When Mo2GaC (R3m) is calculated with DFT (r2SCAN), the E_form is -0.15 eV per atom.